Q: What does hybrid DFT (HSE06) give for antiperovskite CLa3Pb (after r2SCAN structural relaxation)?
A: The ballistic conductance per unit area across the (001) plane is 0.291 ×10¹⁵ S/m², the ballistic conductance per unit area across the (110) plane is 0.293 ×10¹⁵ S/m² and the ballistic conductance per unit area across the (111) plane is 0.297 ×10¹⁵ S/m².

Task: estimate the r2SCAN+rVV10 result for a zero-bias MIM junction of FE Hf0.5Zr0.5O2(111) (Pca2_1) with Ru(0001) on both sides (6 cation planes thick, ordered alloy, hcp Ru strained to fit the film, abrupt single-domain model, polarization counted from cubic fluorite, with 1/2 O removed and 1/2 F added for each outermost cation at its top interface) (remark: not checked against measurements).
Answer: ferroelectric modulation of the two-interface mean electron barrier (P↑ minus P↓) 0.01 eV, energy of the up-polarized state relative to the down-polarized state -0.08 J/m^2 and bias VTE on the top electrode for degenerate ±P states (linear approximation) 0.12 V

Task: estimate the r2SCAN on r2SCAN+rVV10 geometries result for the reaction Si-CH3 + H2O → Si-OH + CH4 of one molecule with one Si-CH3 bond in OSG (SiCOH) with one methyl group per Si atom (modeled as Si22C22O33H66) (a single typical 1.84 Å bond between the attacked Si (bound to 3 O, 1 C) and the leaving C (bound to 3 H, 1 Si, angles to the bond 109°, 111°, 113°)) (remark: not checked against measurements; the glass is a bond-switching model).
Answer: E(pre-reaction complex) − E(empty glass) − E(free molecule) 0.05 eV

Q: What does scalar-relativistic r2SCAN give for the isolated neutral Al–Sc diatomic system (lowest-energy state found, ratio of the interatomic potential to the unscreened nuclear repulsion) (remark: not checked against measurements)?
A: The φ(r = 0.45 Å) is 0.0983, the φ(r = 0.5 Å) is 0.0806, the φ(r = 0.6 Å) is 0.0569, the φ(r = 0.7 Å) is 0.0427, the φ(r = 0.8 Å) is 0.0335 and the φ(r = 0.9 Å) is 0.0257.

Q: What does r2SCAN + T-matrix and Boltzmann transport give for La on Al's site in wurtzite AlN (space group P63mc) (neutral, 1e20 defects/cm³, averaged over directions) (remark: this method missed its lab check)?
A: The kL (T = 300 K, boundary scattering length 20 nm) is 27.7 W m⁻¹ K⁻¹, the kL (T = 300 K, boundary scattering length 100 nm) is 54.7 W m⁻¹ K⁻¹ and the kL (T = 300 K, boundary scattering length 1000 nm) is 78.2 W m⁻¹ K⁻¹.

Task: estimate the vdW-DF2 result for thiophene adsorbed on bare NiSi(010), in the setting Pnma, whose b is the shortest axis (0.89 intact molecules per nm²) (remark: not checked against measurements; the thin slab distorts; the surface is metastable, as it has a lower form).
Answer: energy of adsorption, negative when adsorption is favorable -0.66 eV

Task: estimate the r2SCAN+rVV10 result for a zero-bias MIM junction of FE ZrO2(001) (Pca2_1) with Ru(0001) on both sides (8 cation layers, hexagonal close-packed Ru strained into lattice match with the film, sharp-interface monodomain model, P relative to Fm-3m fluorite) (remark: not checked against measurements; the electrode is strained by up to 5.5%).
Answer: out-of-plane zero-field polarization of the structure at the film center, relative to cubic fluorite 59.0 μC cm⁻², D at the film center 59.6 μC cm⁻² and εzz at the film center (relative to bulk at the same in-plane lattice) -0.3 %

Q: What does ωB97M-V//ωB97X-D3(BJ) give for the gas-phase dissociation BiPh3⁻ → BiPh2 + Ph⁻ (remark: not checked against measurements; the ion is at best metastable)?
A: The dissociation energy D_0 is 1.49 eV.

Task: estimate the r2SCAN on HSE06 geometries result for the complex formed by an oxygen interstitial and a hydrogen interstitial in diamond cubic silicon (space group Fd-3m) (charge 0, spin 1/2, about Cs symmetry, nucleus: H with 2 Si at 1.56 to 1.72 Å, part of the defect, 1.72 Å from the atom with the most spin) (remark: this charge is never the stable one; probably depends on the cell's size).
Answer: ¹H Fermi contact coupling -31.7 MHz, ¹H anisotropic hyperfine constant b (A∥ = a + 2b) 8.72 MHz and net spin within the atom's Voronoi cell 0.059 electrons

Task: estimate the DFT (r2SCAN) result for a Ga atom (neighbours O at 1.82, 1.89, 1.95, 2.04 and 2.04 Å; nearest metal Ga at 3.11 Å; 2.0 Å from the defect) at an O vacancy (charge +2; the missing O was bonded to 3 Ga; nearest metals Ga at 1.7 Å, Ga at 2.0 Å, Ga at 2.0 Å, Ga at 3.0 Å and Ga at 3.5 Å) in amorphous Ga2O3 (a-Ga2O3) (remark: such values missed their lab check; a learned potential made the glass; includes a lasting rearrangement of the glass; the sign means little, as η is near 1).
Answer: ⁷¹Ga quadrupole coupling constant (C_Q) -9.5 MHz and quadrupolar asymmetry 0.95

Q: What does rev-vdW-DF2 give for N-doped Cu(111) (one substitutional dopant, site 2.1 Å below the surface) (N displaced from the lattice site after relaxation)?
A: The vertical position of N above the clean surface's outermost atoms is -0.76 angstrom, the off-site displacement of N is 2.00 angstrom, the shortest N–Cu distance is 1.85 angstrom, the QTAIM charge of N is -1.03 e and the maximum displacement of the host atoms is 0.26 angstrom.

Task: estimate the ωB97M-V//r2SCAN+rVV10 result for the reaction O-H* + HfCl4 → O-HfCl3* + HCl at a full inhibitor layer of methanesulfonic acid (bound by MeSO3H + OH* → CH3SO3* + H2O; 3.4 per nm²), less one molecule per cell, on non-crystalline SiO2 with 4.1 surface OH groups per square nanometer (1.45 nm² of surface per supercell) (remark: not checked against measurements; one patch of a glass that a learned potential made; the slab has a lower form).
Answer: transition-state energy referenced to the reactants at infinite separation -0.45 eV, activation barrier from the adsorbed state 0.96 eV, shift of the transition-state energy by the inhibitor, inhibited less uninhibited surface, each at its best site 0.26 eV, energy change of reaction from isolated reactants to adsorbed products -0.66 eV and reaction energy from the separated reactants to the separated products -0.62 eV

Q: What does HSE06 ΔSCF on r2SCAN geometries give for an O atom (of a hydroxyl; neighbours Ga at 1.87 Å (which has 4 O), Zn at 2.01 Å (4 O); H at 0.969 Å; 0.97 Å from the defect) at interstitial H (charge -1; as a hydroxyl; nearest metals Ga at 2.4 Å, Zn at 2.5 Å, Zn at 2.9 Å, Zn at 2.9 Å and Ga at 3.1 Å) in amorphous InGaZnO4 cooled from the melt at 3 K/ps (remark: a learned potential made the glass; metals trap two of the electrons, and in HSE06 such forms are almost never as stable as charge +1; without the cell's charged background, about 0.2 eV higher per unit of positive charge)?
A: The EB(O 1s) − ⟨EB(O 1s, defect-free film)⟩ is 1.80 eV.

Task: estimate the RPBE//rev-vdW-DF2 result for the reaction Ir(CO)2* → Ir(CO)* + CO* on Si-terminated IrSi(011) (axes b < a < c) (remark: the barrier may be too low, as DFT didn't follow the whole path).
Answer: activation energy (Ea) relative to the adsorbed reactant state 1.20 eV

Q: What does r2SCAN-D4//ωB97X-D3(BJ) give for the gas-phase dissociation ReBr4 → ReBr3 + Br (remark: not checked against measurements)?
A: The bond cleavage energy at 0 K is 2.94 eV.

Q: What does harmonic transition-state theory on rev-vdW-DF2 give for the reaction Ru(cyclo[CH2CHCHCHCHCH])(PhEt)* → Ru(PhEt)* + cyclo[CH2CHCHCHCHCH]* on Ru(10-15) (PhEt: ethylbenzene) (remark: this method missed its lab check on barriers; the barrier may be far too high, as the path may not begin at the reactant's lowest pose; no saddle, as the path falls straight to the products)?
A: The log10 of the rate constant of the forward reaction in s⁻¹ at 200 °C is 6.9, the log10 of the rate constant of the forward reaction in s⁻¹ at 300 °C is 8.0, the log10 of the rate constant of the forward reaction in s⁻¹ at 400 °C is 8.7 and the base-10 logarithm of the per-site reverse rate constant in s⁻¹ at 300 °C and unit coverages is 0.9.

Q: What does a mean-field microkinetic model on optB88-vdW//rev-vdW-DF2 (worse than guessing on published processes) give for RhSi deposition by thermal ALD on (011)-oriented, silicon-terminated RhSi (isostructural with MnP, b < a < c) exposed to [RhCl(CO)2]2 and then Si3H8 in each cycle (doses: 10 Pa for 2 s then 100 Pa for 10 s, with 5 s purges) (remark: this model missed its lab check; growth from the precursor alone may be false; the model has no sink for the precursor's carbon, so any that stays limits growth; some by-products' volatility is assumed; saturation is unsure, as dense layers rebuild the surface; self-limited growth; the amount may depend on the film's assumed reach)?
A: The net number of Rh atoms deposited per unit area per cycle at 300 °C is 25 atoms/nm² and the net number of Si atoms deposited per unit area per cycle at 300 °C is 34 atoms/nm².

Task: estimate the DLPNO-CCSD(T)/CBS//B3LYP-D4 plus ωB97M-V/SMD solvation result for the reaction Si(OH)(CH3)2(OSiH3) + HF → SiF(OH)(CH3)2 + SiH3(OH) in aqueous solution (undissociated solutes at 1 mol L⁻¹ in pure water, no explicit solvent molecules) (remark: checked against only a few measurements; the continuum hydrates HF too weakly).
Answer: Gibbs free energy change for the reaction at 25 °C -33.4 kJ/mol

Q: What does r2SCAN+rVV10 give for the band of the bend of GeH bonded to three Ge (the higher in wavenumber of 2 such; one mode per cell) at the reacting site after the step GeH3* → GeH* + H2(g) (at two bonded surface atoms (Ge-GeH3 and Ge-H)) on H/Ge(110) (H-capped everywhere but the reacting site) (computational cell 1.4 nm² in area) (remark: not checked against measurements; this method's intensities are noisy on Si and Ge, and weak ones by twofold or more; the product may have lower forms)?
A: The surface-normal component of the infrared intensity per cell is 0.0 km/mol.

Q: What does DFT (PBEsol) give for tetragonal (P42/nmc) ZrO2 with Si on 6.25% of the cation sites (clamped to the polar phase's (111) plane at -1% biaxial strain, in its own lowest orientation, one quasi-random Zr30Si2O64 cell) (remark: not checked against measurements)?
A: The shortest pseudocubic lattice parameter is 5.045 angstrom, the intermediate-length cell edge in the pseudocubic setting is 5.050 angstrom and the longest pseudocubic axis is 5.226 angstrom.

Q: What does DFT (r2SCAN) give for an O atom (of a hydroxyl; neighbours Ga at 1.93 Å (which has 5 O), Zn at 1.93 Å (4 O); H at 0.966 Å; 0.97 Å from the defect) at interstitial H (charge -1; as a hydroxyl; nearest metals Zn at 2.4 Å, Ga at 2.4 Å, Zn at 2.6 Å, Ga at 2.9 Å and Zn at 3.2 Å) in amorphous InGaZnO_x (In/Ga/Zn molar ratio 1/3/6) (remark: such values missed their lab check; a learned potential made the glass; it may ionize in a larger cell; metals trap two of the electrons, and in HSE06 such forms are almost never as stable as charge +1; the sign means little, as η is near 1)?
A: The C_Q(¹⁷O) is 7.43 MHz and the quadrupolar asymmetry is 0.84.

Q: What does collision-limit rate theory on ωB97M-V//ωB97X-D3(BJ) give for the gas-phase formation of ZnHCl and BH2Cl from ZnCl2 and BH3 via ligand exchange (remark: not checked against measurements; no saddle was found, and the real rate may be far lower)?
A: The upper-bound log₁₀[k∞(100 °C)/(cm³ molec⁻¹ s⁻¹)] is -9.9, the upper-bound log₁₀[k∞(200 °C)/(cm³ molec⁻¹ s⁻¹)] is -9.6, the upper-bound log₁₀[k∞(300 °C)/(cm³ molec⁻¹ s⁻¹)] is -9.5 and the upper-bound log₁₀[k∞(400 °C)/(cm³ molec⁻¹ s⁻¹)] is -9.4.

Q: What does hybrid DFT (HSE06) give for a sulfur substitutional on silicon in zinc-blende Si0.5Ge0.5 (ordered alloy, ground-state structure in each charge state) (remark: not checked against measurements)?
A: The ΔE_form at ε_vol = -1.5% (hydrostatic), q = +1, EF at VBM is 32 meV, the ΔE_form at ε_vol = +1.5% (hydrostatic), q = +1, EF at VBM is -34 meV, the formation energy at -2% (001) biaxial strain relative to the unstrained crystal, charge state +1, Fermi level at the valence band maximum is 126 meV, the formation energy at +2% (001) biaxial strain relative to the unstrained crystal, charge state +1, Fermi level at the valence band maximum is 90 meV, the change in defect formation energy at -1% strain under uniaxial stress along [110], charge state +1, Fermi level at the VBM is 77 meV and the change in defect formation energy at +1% strain under uniaxial stress along [110], charge state +1, Fermi level at the VBM is 19 meV.

Task: estimate the ωB97X-D3(BJ) result for gaseous AsClBr2 (name: dibromochloroarsine).
Answer: mode 1 harmonic frequency (6 modes sorted low to high) 104 1/cm, mode 2 harmonic frequency (6 modes sorted low to high) 130 1/cm, mode 3 harmonic frequency (6 modes sorted low to high) 161 1/cm, mode 4 harmonic frequency (6 modes sorted low to high) 312 1/cm, mode 5 harmonic frequency (6 modes sorted low to high) 315 1/cm and mode 6 harmonic frequency (6 modes sorted low to high) 422 1/cm